Calculated properties

NbRu2Pt in P4/mmm was studied in DFT (r2SCAN), where its mean ε2 over 800–2500 nm (interband only, no Drude term) equals 40.
Within DFT (r2SCAN), Eu2VO4(SO4) in I-4m2, tetragonal is found to have a sulfur 3p occupation number per atom of 1.2, a mean energy of the filled sulfur 3p states measured from the Fermi level of -9.05 eV, an oxygen 2p occupation number per atom of 4.8 and a mean energy of the filled oxygen 2p states measured from the Fermi level of -4.72 eV.
Within DFT (r2SCAN), SrPdAg3 in P21/m, monoclinic is found to have an unsigned quadrupole coupling constant (QCC) of Pd of 136 MHz and a highest-frequency Pd NQR line of 38.1 MHz.
GdIrGe2 in Immm, orthorhombic was studied in DFT (r2SCAN), where its first-neighbor distance r(Ir–Ge) equals 2.46 angstrom, its smallest germanium–germanium separation d_min equals 2.48 angstrom, its first-neighbor distance r(Gd–Ge) equals 2.96 angstrom and its first-neighbor distance r(Gd–Ir) equals 3.18 angstrom.